Calculated properties

compound  symmetry  case  method  calculated band gap E_g [eV]
PtCuAsS2  Cmc21  on the lattice of PtCuPS2  PBEsol  0.00